First-principles data

orthorhombic TaTi (Pmma), 2 + 2 superlattice by r²SCAN => mean interatomic distance between tantalum and its 11 nearest neighbouring atoms 2.955 Å